Computed values

1. YRh4Si2 in P42/mnm: r2SCAN+rVV10 net magnetic moment μ 0.00 Bohr magnetons per atom
2. Li<sub>2</sub>CaPb in Fm-3m: r2SCAN meta-GGA V/N 21.4 Å³ per atom